Calculated properties

r2SCAN+U gives NaNd2FeO6 [Cm] a formation energy of -2.35 eV/atom.
r2SCAN+rVV10 gives the (001) surface of PtTe4 [C2/m] a work function of 4.65 eV.
HSE06+D3 predicts that HgSiI2 [Pmma] has a net magnetic moment of 0.00 μB/atom.
r2SCAN+rVV10 predicts that Mo2Te3Se [P3m1] has a density of 7.44 g/cm³, an energy above competing phases of 21 meV/atom and a cohesive energy of 4.10 eV/atom.